First-principles data

ωB97M(2) with measured sublimation enthalpies and rev-vdW-DF2's formation energy of the solid predicts that the reaction 31 Ni(acac)2(g) + 12 SiHCl3(g) + 43 H2(g) → Ni31Si12(s) + 62 CH2CCHCCH(g) + 36 HCl(g) + 124 H2O(g) (acac: acetylacetonate) (remark: the same calculation in ωB97M-V missed its lab check) has an enthalpy change of the reaction at 298 K of 236.29 eV. transition-state theory with Eckart tunneling on r2SCAN-D4//ωB97X-D3(BJ) predicts that the gas-phase ligand exchange B(CH3)3 + Si(CH3)3(N(CH3)2) → B(CH3)2(N(CH3)2) + Si(CH3)4 (remark: not checked against measurements) has a log10(k_∞/cm³ molecule⁻¹ s⁻¹) at 100 °C of -37.8, a log10(k_∞/cm³ molecule⁻¹ s⁻¹) at 200 °C of -33.4, a log10(k_∞/cm³ molecule⁻¹ s⁻¹) at 300 °C of -30.5 and a log10(k_∞/cm³ molecule⁻¹ s⁻¹) at 400 °C of -28.4. TASK predicts that a V_O–2H complex near the Al2O3/GaN(0001) interface (interface 1 between GaN (Ga face, (0001)) and amorphous Al2O3, 2.7 Å into the Al2O3) (remark: one site in one model; one charge is only metastable; the same calculation in HSE06 missed its lab check) has a defect transition level (+2/+1) above E_V of GaN of 3.82 eV and a defect transition level (+1/0) above E_V of GaN of -0.49 eV. DFT (LDA) gives Sc-doped polar orthorhombic Hf0.25Zr0.75O2 (Pca2₁) with Sc on 6.25% of cation sites and charge-compensating vacancies on 1.56% of O sites (fully relaxed at zero stress, one Zr23Hf7Sc2O63 special quasirandom structure, uniform switching path that exchanges the polar and spacer layers) (remark: the same calculation in r2SCAN+rVV10 missed its lab check; real films switch at far lower fields) a homogeneous-switching coercive field from the path's steepest slope, forward of 9.4 MV/cm and a backward intrinsic coercive field (maximum-slope estimate from the switching path) of 8.1 MV/cm. r2SCAN ΔSCF on r2SCAN+rVV10 geometries gives a Si atom (in H2ISi; bonded to 2 H and I, and to O of the surface) of reacted SiH2I2 (split into H2ISi (on O) and I (on Ti)) on hydroxylated anatase TiO2(001) at a terminal OH coverage of 4.7 nm⁻² (surface coverage 0.78 nm⁻²) (remark: not checked against measurements; the real surface's full reconstruction is left out; other products may be lower) an E_B(Si 2p3/2) − E_B(Si 2p3/2, Si bonded to 2 H and 2 I in SiH2I2 gas) of -1.29 eV, an initial-state ΔBE of Si 2p3/2 (reference: Si bonded to 2 H and 2 I in SiH2I2 vapor) of -0.40 eV and a Si 2p3/2 final-state shift with respect to Si bonded to 2 H and 2 I in the free SiH2I2 molecule of -0.89 eV. DFT-r2SCAN predicts that an In atom (bonded to 6 O; to 5 O without the defect; 3.92 Å from the defect) at an O vacancy holding two H (charge 0; as two H on metals; the missing O was bonded to 1 In and 2 Zn; nearest metals Zn at 1.9 Å, In at 2.1 Å, Zn at 2.1 Å, Zn at 2.8 Å and Zn at 3.0 Å) in a-InGaZnO (In:Ga:Zn = 5:1:6) (remark: such values missed their lab check, which had only other elements; a learned potential made the glass; includes a lasting rearrangement of the glass) has a ¹¹⁵In C_Q of -305 MHz and an electric-field-gradient (EFG) asymmetry η of 0.65. ωB97M-V//r2SCAN+rVV10 predicts that hexafluorobutadiene adsorbed on bare In0.5Ga0.5As(110) (associative (non-dissociative) adsorption at 0.69 nm⁻²) (remark: the same calculation in r2SCAN+rVV10 missed its lab check; the alloy is an ordered stand-in) has an adsorbate binding energy E_b (more negative = stronger binding) of -1.36 eV. PBE0-D3(BJ)/SMD//B3LYP-D4 gives H3PO4-induced splitting of Si(OH)F2-OSiH3 (SiO2 model cluster) at its Si–O bond under aqueous conditions (1 M etchant, 3 more waters treated explicitly, associative channel) (remark: this method missed its lab check) a free-energy difference at 25 °C (first intermediate, an adduct, minus separated reactants) of 19.1 kJ/mol and a free energy of the product complex with respect to the isolated reactants at 25 °C of 19.2 kJ/mol. rev-vdW-DF2 predicts that the band of the bend of OH bonded to two Zr (mixed with the antisymmetric Zr-O stretch of OH bonded to two Zr; symmetric Zr-O stretch of OH bonded to two Zr; the 4th highest in wavenumber of 4 such; 5 modes per cell) on (001) facet of monoclinic ZrO2 hydroxylated to 7.5 bridging OH sites per nm² (in-plane cell area of 1.1 nm²) (remark: such values missed their lab check in r2SCAN+rVV10; less sure, as it couples to atoms that were held) has a mean harmonic wavenumber weighted by IR intensity of 488 cm⁻¹. DD-r2SCAN predicts that Re on C's site in C [Fd-3m] (net spin 2 μB at charge +1 and 1 μB at charge 0) (remark: such values missed their lab check) has a luminescence band width at 0 K for capture of an electron by the defect with charge +1 of 0.14 eV and an emission FWHM at 0 K for hole capture in charge state 0 of 0.14 eV. rev-vdW-DF2 with HSE06 band edges predicts that scandium substituting for silicon (Sc_Si) in zircon (ZrSiO4) (μ_i = μ_i(pure element) for every species) (remark: not converged with the cell's size; not checked against measurements) has a defect formation energy at mid-gap of 1.07 eV and a most stable charge state with the Fermi level at midgap of -1 e. r2SCAN+rVV10 predicts that an unsupported w-AlN(0001) film (P6_3mc, 6 cation layers) (2×2 slab, F⁻ on the positive side and H⁺ on the negative side, each at a coverage of 3 per 33 Å²) (remark: not checked against measurements; the bare film is only metastable) has an E(products) − E(reactants) per pair of charges put on the faces when the bare slab takes up HF of -5.505 eV.